Simulation summary

formula  system  functional  remark  result
pristine (010) facet of Pnma NiSi (smallest lattice constant b)  surface Ni atom (bonded to 4 Si, and to 2 C of the adsorbate; 0.1 Å above the adsorbate-free surface's top heavy atom) beside intact adsorbed Ru(EtCp)2, coverage = 0.44/nm2  r2SCAN ΔSCF on r2SCAN+rVV10 geometries  its lab check passed, but had no case like this; the thin slab distorts; the surface is metastable, as it has a lower form; partly dissociated, with a bond stretched by over 18%  XPS chemical shift of Ni 2p3/2 from the substrate component -0.76 eV; initial-state contribution to the Ni 2p3/2 core-level shift relative to the substrate peak -0.75 eV; relaxation contribution to the Ni 2p3/2 chemical shift with respect to the substrate peak -0.01 eV
clean Ni(111) surface  surface Ni atom (bonded to 9 Ni, and to Zn of the adsorbate; level with the adsorbate-free surface's top heavy atom; one of 3 alike) beside the adsorbed product of the step ZnEt2 → ZnEt* + Et*, coverage = 1.20/nm2  PBEsol ΔSCF on r2SCAN+rVV10 geometries  its lab check passed, but had no case like this; the product may have lower forms; about the mean of a spin-split line  XPS chemical shift of Ni 2p3/2 from the substrate component -0.20 eV
hydroxylated α-cristobalite SiO$_2$(101) (single silanols, 4.9 OH/nm²)  Ni atom (in CHNiO2; bonded to 2 O and C, and to 2 O of the surface) of the adsorbed product of the step O-Ni(C5H5)* + HCOOH → O-Ni(O2CH)* + CpH (earlier: NiCp2 binds at O-H and loses Cp as CpH), coverage = 0.61/nm2  HSE06 ΔSCF on r2SCAN+rVV10 geometries  not checked against measurements; the product may have lower forms; less sure, as electrons probably drifted into a level that the hole pulls down; about the mean of a spin-split line; functionals disagree widely; less sure for a transition metal in a compound  XPS chemical shift of Ni 2p3/2 vs. Ni bonded to 4 C in Ni(CO)$_4$(g) 1.15 eV
clean Mo(110) surface  Ni atom (in C10H9Ni; bonded to 4 C, and to 4 Mo of the surface) of reacted NiCp2 (split into C10H9Ni (on Mo) and H (on Mo)), coverage = 0.89/nm2  r2SCAN ΔSCF on r2SCAN+rVV10 geometries  not checked against measurements; other products may be lower; less sure for a transition metal in a compound  Ni 2p3/2 BE shift from Ni with 4 bonded C neighbors in Ni(CO)$_4$ vapor (WF of the adsorbate-free surface added) -3.98 eV; initial-state Ni 2p3/2 binding energy shift (vs. Ni bound to 4 C in gaseous Ni(CO)$_4$, work function of the adsorbate-free surface added) -1.30 eV; final-state (FS) term of the Ni 2p3/2 CLS (ref. Ni bound to 4 C in Ni(CO)$_4$ gas, adsorbate-free surface WF added) -2.68 eV